Calculated properties

Formula & Space group & Case & Theory & Remark & Result \\
\hline
trigonal CdZn$_3$S$_3$Se & P3m1 & (0001) plane strained biaxially by +4.5%, remaining dimensions unchanged & WC & - & calculated smallest direct gap 1.087 eV \\
monoclinic MoIrGe$_2$ & P2$_1$ & - & GGA-PBEsol & - & energy of formation -0.21 eV per atom \\
galena (PbS) & Fm-3m & -0.5% biaxial strain in the (001) plane & DFT-LDA & - & energy relative to the unstrained cell 0.664 meV/atom; mean in-plane stress, positive in tension -0.895 GPa \\
Y2O2Te & I4/mmm & - & GGA-PBE & - & calculated smallest direct gap 2.209 eV \\
tetragonal GeSi$_5$N$_8$ & I-4 & -0.8% isotropic strain within the (001) plane & GFN1-xTB (tight binding) & - & mean electron mass 0.92 electron masses \\
orthorhombic Ti$_2$TaVSi$_4$ & Pmm2 & +0.5% isotropic strain within the (001) plane & GGA-PBE & - & volume 14.9 Å³ per atom \\
tetragonal Zn$_2$SeTe & P-4m2 & +1% isotropic strain within the (100) plane & PET-MAD-S 1.6 (machine-learned potential) & - & energy relative to the unstrained cell 1.619 meV/atom; mean in-plane stress, positive in tension 1.014 GPa \\
orthorhombic Y$_3$GeN$_3$O$_2$ & Fmm2 & in the unit cell of La$_3$GeN$_3$O$_2$ & GGA-PBEsol & doubtful: a control may not isolate what it is meant to, or may not be quite as described & mean electron mass 0.72 electron masses \\
trigonal Ta$_2$WMoSe$_8$ & P3m1 & - & DFT-LDA & doubtful: it includes the strain energy of another functional's geometry & energy of formation -0.73 eV per atom \\
MgZnSi2N4 & P21 & -3% uniaxial strain along [001] & MACE-MPA-0 (machine-learned potential) & - & energy relative to the unstrained cell 7.784 meV/atom; uniaxial stress, positive in tension -7.809 GPa \\
trigonal Co$_2$Pd & P-3m1 & -0.75% axial strain in the [0001] direction & GGA-PBE & - & volume 12.5 Å³ per atom \\
monoclinic GaAl$_2$P$_2$As & Cm & +2% isotropic strain within the (001) plane & HSE06@PBE & - & calculated smallest direct gap 2.029 eV \\